First-principles data

crystal, symmetry, functional, volume per atom [Å³/atom]
La2NiSe, Cmcm, r²SCAN+rVV10, 26
Cs3Np3ZrS8, R-3m, r²SCAN+rVV10, 31
Ca2GaIrO6, P2_1/c, DFT (r2SCAN), 11
MoCr2Pt9, P4/mmm, DFT (r2SCAN), 15